DFT-LDA predicts that trigonal CSi$_{3}$ (space group P3m1) has a mean density of states in a window of roughly ±0.4 eV centred on E$_{F}$ of 0.189 states/eV per atom.

optB88-vdW predicts that orthorhombic ScGaAlN$_{3}$(010) (space group Imm2) (8.8 Å thick layer) (remark: doubtful: it includes the strain energy of another functional's geometry) has an E$_{surf}$ of 1.3 J m-2.